According to MACE-MPA-0 (machine-learned potential), monoclinic SrCa3Y2O6 (Cm) has a shear modulus (Hill average) of 61.35 GPa, a Young's modulus (Hill average) of 151.6 GPa, a highest zone-centre vibration of the computed cell of 364.9 cm⁻¹, an energy of mixing from Ca2YO3 and Sr2YO3 in the P-3m1 structure of 6.449 meV/atom, a Poisson's ratio (Hill average) of 0.235 and a longitudinal speed of sound in a polycrystal of 6.340 km/s.
According to MACE-MPA-0 (machine-learned potential), a (1 0 0)-oriented surface of tetragonal Cs2VCl4Br2 (I4/mmm) (slab thickness = 11.0 Å) has a surface energy of 0.06 J/m2.
According to r2SCAN, the (11-20) surface of SrIr2CuGa4 (R-3m) (8.5 Å film) has a surface energy of 1.05 J/m2.
According to HSE06, monoclinic TaNbSnO6 (C2) has a volume of 13.0 Å³/atom.